Calculated properties

| Compound | Symmetry | Theory | Formation energy [eV per atom] |
|---|---|---|---|
| MnRhPt$_{14}$ | Amm2, #38 | r2SCAN | -0.10 |
| YCu$_{5}$Al | Pnma, #62 | r2SCAN | -0.28 |
| RaMgAs$_{2}$ | Fmm2, #42 | r2SCAN+rVV10 | -0.98 |
| RuIn$_{4}$ | Im-3m, #229 | r2SCAN | -0.12 |
| NaIrF6 | R-3 | r2SCAN | -2.08 |
| La$_{4}$PtTeSe$_{2}$ | P2/m, #10 | r2SCAN+rVV10 | -1.85 |
| Sc$_{5}$Hf$_{5}$Sn$_{6}$ | Amm2, #38 | r2SCAN | -0.56 |
| La$_{8}$CoSn$_{2}$ | C2/m, #12 | r2SCAN | -0.39 |